First-principles data

| Compound | Case | Method | Remark | Stable charge with the Fermi level at the VBM of 4H-SiC [e] | Stable charge with the Fermi level at the CBM of 4H-SiC [e] |
|---|---|---|---|---|---|
| Si dangling-bond trap with three C back-bonds near the nitridated SiO2/4H-SiC interface on the polar faces | 0.7 Å into the 4H-SiC from interface 1, the Si face, (0001), of 4H-SiC against nitrided SiO2 | DFT (r2SCAN) | one site in one model; shallow levels aren't counted | 1 | -1 |